First-principles data

r2SCAN meta-GGA run on tetragonal P42/nmc ZrO₂ with Gd substituting 6.25% of the cation sites and charge-compensating vacancies on 1.56% of the O sites, εxx = εyy = -1% referred to the polar phase's (111) plane, this phase's own lowest-energy orientation, one SQS realization, Zr₃₀Gd₂O₆₃ (remark: the same calculation in r2SCAN+rVV10 missed its lab check) finished: mean strain-clamped static permittivity, electronic plus ionic = 50.3, static relative permittivity perpendicular to the film plane, strain held fixed, 4-fold axis inclined about 55° to the normal = 62.6, lowest principal low-frequency permittivity at constant strain, electronic plus ionic = 20.9, intermediate principal clamped static permittivity ε^S = 48.0, largest eigenvalue of the static dielectric tensor at fixed strain = 82.1
r2SCAN meta-GGA run on baddeleyite-type (P21/c) HfO₂ with 1.56% of O sites left empty and no charge compensation of the vacancies, constrained to polar-phase (111) (ε_biaxial = 0%), own most stable orientation, Hf₃₂O₆₃ per cell (remark: not checked against measurements; the monoclinic phase is strongly distorted) finished: mean strain-clamped static permittivity, electronic plus ionic = 24.7, clamped out-of-plane static permittivity, long axis ≈55° and twofold axis ≈55° from the film normal, normal within its acute angle = 20.3, mean high-frequency relative permittivity = 4.68, lowest principal low-frequency permittivity at constant strain, electronic plus ionic = 15.3, intermediate principal clamped static permittivity ε^S = 22.6, largest eigenvalue of the static dielectric tensor at fixed strain = 36.2
DFT (PBEsol) run on HfO₂:Ca (Pca2₁, 6.25% cation-site substitution, 3.12% of O sites vacant for charge balance), (001) thin film under 0% biaxial strain, one quasirandom Hf₃₀Ca₂O₆₂ supercell (remark: not checked against measurements) finished: mean strain-clamped static permittivity, electronic plus ionic = 21.9, static dielectric constant normal to the film at fixed strain = 22.9, mean high-frequency relative permittivity = 5.00, long-axis (a) static dielectric constant, strain-clamped = 19.9, ε22(0), electronic plus ionic, at fixed strain = 23.1, clamped static relative permittivity along the polar axis c = 22.9
DFT-LDA run on anatase cell of 16 TiO₂ units in which barium replaces 1 of the titanium atoms and 1 oxygen atom is missing, lowest arrangement found, stress-free, space group Pm, the ideal anatase cell's axes a ≤ b, single domain at 0 K and fixed strain (remark: the same calculation in r2SCAN+rVV10 missed its lab check; the anatase cell is partly reconstructed; a very soft mode makes the permittivity uncertain along one axis; functionals disagree on whether it's polar; the cell is polar, so this may be a frozen ferroelectric's response) finished: orientationally averaged static dielectric constant = 67.7, total (electronic + ionic) dielectric constant along a = 131, b-axis static dielectric constant = 46.9, c-axis static κ = 25.2
HSE06 hybrid DFT run on monoclinic (P21/c) Hf0.25Zr0.75O2 with uncompensated vacancies on 3.12% of the O sites, stress-free, one quasi-random Zr24Hf8O62 cell (remark: not checked against measurements) finished: mean strain-clamped static permittivity, electronic plus ionic = 18.8, mean high-frequency relative permittivity = 4.91, lowest principal low-frequency permittivity at constant strain, electronic plus ionic = 15.7, intermediate principal clamped static permittivity ε^S = 19.4, largest eigenvalue of the static dielectric tensor at fixed strain = 21.2
r²SCAN+rVV10 with PBEsol's Born charges and ε∞ run on BaTiO₃ perovskite, (001) film clamped to the lattice of SrVO3, space group P4mm, pseudocubic axes a ≤ b, single domain at 0 K and fixed strain (remark: this method missed its lab check; the cell is polar, so this may be a frozen ferroelectric's response) finished: orientationally averaged static dielectric constant = 36.3, through-thickness static relative permittivity = 16.5, total (electronic + ionic) dielectric constant along a = 46.2, b-axis static dielectric constant = 46.2, c-axis static κ = 16.5
HSE06 hybrid DFT run on Y,Ga-codoped polar orthorhombic (Pca2_1) Hf₀.₅Zr₀.₅O₂ with Y on 6.25% and Ga on 6.25% of the cation sites and compensating vacancies on 3.12% of the O sites, stress-free, Hf₁₄Zr₁₄Y₂Ga₂O₆₂ SQS supercell, one configuration (remark: the cell is held, and may deform if free) finished: mean strain-clamped static permittivity, electronic plus ionic = 24.3, long-axis (a) static dielectric constant, strain-clamped = 20.7, ε22(0), electronic plus ionic, at fixed strain = 23.9, clamped static relative permittivity along the polar axis c = 28.4
DFT (PBEsol) run on Al- and Nb-codoped o-ZrO₂ (Pca2₁), Al at 12.5% and Nb at 12.5% of the cation sublattice, stress-free, Zr₂₄Al₄Nb₄O₆₄ SQS supercell, one configuration finished: mean strain-clamped static permittivity, electronic plus ionic = 28.3, long-axis (a) static dielectric constant, strain-clamped = 21.3, ε22(0), electronic plus ionic, at fixed strain = 31.0, clamped static relative permittivity along the polar axis c = 32.7
r²SCAN+rVV10 run on Sc-Nb co-doped m-Hf₀.₅Zr₀.₅O₂ (P21/c), 12.5 cat% Sc and 12.5 cat% Nb, stress-free, Hf₁₂Zr₁₂Sc₄Nb₄O₆₄ SQS supercell, one configuration finished: mean strain-clamped static permittivity, electronic plus ionic = 20.0, lowest principal low-frequency permittivity at constant strain, electronic plus ionic = 16.1, intermediate principal clamped static permittivity ε^S = 21.1, largest eigenvalue of the static dielectric tensor at fixed strain = 22.9
r²SCAN+rVV10 with PBEsol's Born charges and ε∞ run on perovskite CaTiO3 with 1 Hf for Ti in 8 formula units, stress-free, space group P1, pseudocubic axes a ≤ b ≤ c, single domain at 0 K and fixed strain (remark: this method missed its lab check; functionals disagree on how polar it is; the cell is polar, so this may be a frozen ferroelectric's response; r2SCAN+rVV10 overestimates undoped CaTiO3's permittivity) finished: orientationally averaged static dielectric constant = 150, total (electronic + ionic) dielectric constant along a = 171, b-axis static dielectric constant = 152, c-axis static κ = 128
DFT (PBEsol) run on perovskite BaTiO₃ with 1 Ba substituting for Ti and 1 O vacancy per 8 formula units, lowest-energy ordering found, stress-free Cm structure, pseudocubic setting with a ≤ b ≤ c, clamped single-domain response at 0 K (remark: the same calculation in r2SCAN+rVV10 missed its lab check; a very soft mode makes the permittivity uncertain along one axis; the cell is polar, so this may be a frozen ferroelectric's response) finished: orientationally averaged static dielectric constant = 68.2, total (electronic + ionic) dielectric constant along a = 92.1, b-axis static dielectric constant = 92.1, c-axis static κ = 20.6
DFT-LDA run on tetragonal P42/nmc ZrO₂ with Gd substituting 12.5% of the cation sites and charge-compensating vacancies on 3.12% of the O sites, εxx = εyy = -2% referred to the polar phase's (001) plane, this phase's own lowest-energy orientation, one SQS realization, Zr₂₈Gd₄O₆₂ (remark: the same calculation in r2SCAN+rVV10 missed its lab check) finished: mean strain-clamped static permittivity, electronic plus ionic = 31.4, out-of-plane static permittivity at constant strain, with the four-fold axis perpendicular to the film = 26.1, lowest principal low-frequency permittivity at constant strain, electronic plus ionic = 26.1, intermediate principal clamped static permittivity ε^S = 32.8, largest eigenvalue of the static dielectric tensor at fixed strain = 35.3